DFT results

Within r²SCAN, the (111) facet of L12 Pd3Fe (11.0 Å film) is found to have a maximum local spin moment of 3.523 Bohr magnetons. Within PBEsol, a Cd dopant on a Ga site (CdGa) in GaSc3N4 in #25 (1 in 4) (remark: doubtful: it includes the strain energy of another functional's geometry) is found to have a ΔE_sub of 2.06 eV. The (010) facet of ReSb4 in #2 (12.9 Å film) was studied in optB88-vdW (remark: doubtful: it includes the strain energy of another functional's geometry), where its surface energy γ equals 0.55 J/m2. Within PBE+D3(BJ), HfZr2SSe5 in Cm is found to have a bulk modulus B0 of 37 GPa.